DFT results

r²SCAN+D3(BJ) run on In2GaSe3 in C2/m, neutral Ga-on-In antisite (next to 1 In and 3 Se), 36-atom cell, from the pure elements finished: formation energy = 0.0 eV
r²SCAN+rVV10 run on Ta2RuNiSi2 in R3m, (11-20) surface, 8.1 Å film finished: ionization potential = 4.5 eV
DFT (LDA) run on Ba2TiMnSe6 in P-3m1 (remark: not the ground state) finished: magnetic moment = 0.3 μB/atom
vdW-DF3-opt1 run on NaSnBr₃, substitutional Cl on the Br site (ClBr) (next to 3 Na and 3 Sn) in a sheet, site fraction 1/12 finished: calculated widest gap near the Fermi level = 2.368 eV, calculated gap between filled and empty levels = 2.368 eV